Computed values

| Crystal | System | Method | Remark | Result |
|---|---|---|---|---|
| W at the Σ11 (332)[1$\bar{1}$0] symmetric tilt grain boundary of fcc Cu | solute coverage of one atom per 1.20 nm² | DFT-r2SCAN | this method missed its lab check | segregation energy from a substitutional site in bulk Cu (negative if bound) (most stable site) -0.21 eV |
| Ag at the Cu(111)/W(110) coincidence interface | Γ = 1/1.11 atoms/nm², 10:8 interface supercell, twisted by 5.3°, W lattice strained -0.3% and -2.3% | DFT-PBEsol | not checked against measurements; an idealized interface, with no sites tried inside the W | segregation energy from a substitutional site in bulk Cu (negative if bound) (most stable site) -0.07 eV |
| gallium at the coincidence-lattice interface of copper (111) with the nitrogen-terminated (0001) face of WC-type TaN | substitutional at the Cu site under greatest compression, 0.66 nm² per solute, 4:3 supercell matching, rotation 30°, in-plane strain in TaN of -0.6% and -0.6% | DFT-r2SCAN | not checked against measurements; an idealized interface, with no sites tried inside the TaN | segregation energy from a substitutional site in bulk Cu (negative if bound) -0.04 eV |
| molybdenum at the coincidence-lattice interface of copper (111) with the titanium-terminated (111) face of TiN | 1 solute per 0.66 nm², 4:3 surface unit cell match, twist angle 30°, TiN strain -2.4% and -2.4% | DFT-r2SCAN | not checked against measurements; an idealized interface, with no sites tried inside the TiN | segregation energy from a substitutional site in bulk Cu (negative if bound) (most stable site) -1.00 eV |
| tantalum at the coincidence interface joining Cu(111) to a graphene bilayer | substitution at the most compressed Cu site, coverage one solute per 0.66 nm², 12:13 surface-cell coincidence, twist 16.1°, graphene strained -1.5%/-1.5% | r2SCAN+rVV10 | not checked against measurements; an idealized interface, with no sites tried inside the graphene | segregation energy from a substitutional site in bulk Cu (negative if bound) 0.00 eV |
| Al at the Cu(111)/α-Al$_{2}$O$_{3}$(0001) coincidence interface with O-terminated α-Al$_{2}$O$_{3}$ | 1 solute per 0.72 nm², 13:4 surface unit cell match, twist angle 13.9°, Al$_{2}$O$_{3}$ strain -4.2% and -4.2% | DFT-PBEsol | not checked against measurements; an idealized interface, with no sites tried inside the Al2O3; a lower, rearranged form isn't counted; it has slipped into the other material's first layer | segregation energy from a substitutional site in bulk Cu (negative if bound) (most stable site) -4.54 eV |
| Os at the Cu(111)/β-Si$_{3}$N$_{4}$(0001) coincidence interface | most stable interstitial site, 0.50 nm² per solute atom, 9:1 coincidence of surface unit cells, 0° in-plane rotation, strain in Si$_{3}$N$_{4}$ of -0.3% and -0.3% | DFT-r2SCAN | not checked against measurements; an idealized interface, with no sites tried inside the Si3N4 | segregation energy from a substitutional site in bulk Cu (negative if bound) 0.91 eV |
| platinum at the coincidence interface of copper (111) with silicon-terminated 3C-SiC(111) | substitution at the most open Cu site, coverage one solute per 0.72 nm², 13 and 9 surface cells matched, relative rotation 13.9°, SiC strained -1.4% and -1.4% | DFT-r2SCAN | not checked against measurements; an idealized interface, with no sites tried inside the SiC | segregation energy from a substitutional site in bulk Cu (negative if bound) -0.26 eV |
| zinc at the coherent interface between copper (111) and bilayer hexagonal BN | substitutional at the Cu site under greatest compression, 0.66 nm² per solute, 1:1 supercell matching, rotation 0°, in-plane strain in BN of 0.7% and 0.7% | r2SCAN+rVV10 | not checked against measurements; an idealized interface, with no sites tried inside the BN | segregation energy from a substitutional site in bulk Cu (negative if bound) 0.04 eV |
| silicon segregated at the Cu(111)∥Al-terminated wz-AlN(0001) coincidence interface | substitution at the most open Cu site, coverage one solute per 0.72 nm², 13 and 9 surface cells matched, relative rotation 13.9°, AlN strained -2.2% and -2.2% | DFT-r2SCAN | not checked against measurements; an idealized interface, with no sites tried inside the AlN | segregation energy from a substitutional site in bulk Cu (negative if bound) -0.06 eV |